r2SCAN+rVV10 predicts that CsAu3S2 [P-3m1] has an energy separation between the two highest valence bands of 0.00 eV.

r2SCAN shifted to the HSE06 gap+SOC gives KPbIF₂ [Cmcm, no. 63] a refractive index n_a at 589 nm of 2.07, a refractive index n along [010] at λ = 589 nm of 1.97 and a refractive index n_c at 589 nm of 2.04.

r²SCAN predicts that NiPtCu [P4/nmm, no. 129] has an average Ni Bader charge of 0.23 e, an average Pt Bader charge of -0.43 e and an average Cu Bader charge of 0.20 e.

r²SCAN predicts that Sr₃ZrTi₂O₉ [P-3m1, no. 164] has an electron density-of-states effective mass of 2.4 m_e, a 300 K effective density of conduction-band states N_C of 9.1e+19 cm⁻³, an energy separation to the next conduction band of 0.00 eV, an effective hole mass of 1.9 m_e, a m*_DOS,h of 4.9 m_e and a N_v at 300 K of 2.8e+20 cm⁻³.

r2SCAN+rVV10 gives C₂₂H₂₈Ag₂N₄O₁₀S₂ [P-1, no. 2] an average Bader volume of Ag of 23.0 Å3, an average Bader volume of C of 10.2 Å3, an average Bader volume of O of 18.4 Å3, an average Bader volume of N of 12.7 Å3, an average Bader volume of H of 4.8 Å3 and an average Bader volume of S of 4.9 Å3.

HSE predicts that Tl₄ZrS₄ [P-1, no. 2] has a calculated E_g of 2.08 eV.

r2SCAN+U gives Y₃Mn₂Sb₃O₁₄ [R-3m, no. 166] a N_v at 300 K of 1.1e+21 cm⁻³, an E(VB) − E(VB−1) in the spin channel of the valence-band maximum of 0.00 eV and an energy distance to the opposite-spin VBM of 0.76 eV.

r2SCAN+rVV10 predicts that MnGeON [P4/nmm] has a formation energy from the elements of -0.75 eV per atom.

r2SCAN+rVV10 gives SrAgVTe₃ [P2₁/m, no. 11] a formation energy from the elements of -0.87 eV per atom.

r2SCAN+U predicts that Cu2Pd3O8 [C2/m] has a Cu 3d electron count per atom (filled states) of 9.2, a centroid of the occupied Cu 3d PDOS (E_VBM = 0) of -4.13 eV, a Pd 4d electron count per atom (filled states) of 7.9, a centroid of the occupied Pd 4d PDOS (E_VBM = 0) of -4.24 eV, an O 2p electron count per atom (filled states) of 4.9 and a centroid of the occupied O 2p PDOS (E_VBM = 0) of -3.86 eV.

r²SCAN gives K₄Pu₃ZrO₁₂ [Im-3m, no. 229] an electron density-of-states effective mass of 11 m_e, a 300 K effective density of conduction-band states N_C of 9.6e+20 cm⁻³, a spacing of the two lowest conduction bands in the spin channel of the CBM of 0.02 eV, an effective hole mass of 12 m_e, a m*_DOS,h of 6.2 m_e and a N_v at 300 K of 3.9e+20 cm⁻³.

r²SCAN predicts that AcInO3 [Pnma] has a hole effective mass along the a axis of 0.81 m_e, a hole mass parallel to the c-axis of 1.4 m_e and a m_h* along b of 5.9 m_e.

HSE predicts that Sr3LaP3 [P213] has a calculated E_g of 1.83 eV.

r²SCAN predicts that CrFe₂B₄ [Immm, no. 71] has a V_zz at the Cr nucleus of 2.87 ×10²¹ V/m², a η_Q(Cr) of 0.77, an abs(C_Q) for Cr of 10.4 MHz, a highest ν_NQR(Cr) of 5.70 MHz, a V_zz at the Fe nucleus of -4.76 ×10²¹ V/m² and a η_Q(Fe) of 0.09.

r2SCAN+U+rVV10 gives CoScCl₆ [C2, no. 5] a NN Co–Cl separation of 2.26 angstrom and a NN Sc–Cl separation of 2.47 angstrom.

r²SCAN gives LaZn3 [R-3m] a real dielectric function ε_1(633 nm) of -9.2 and an ε″(633 nm) of 24.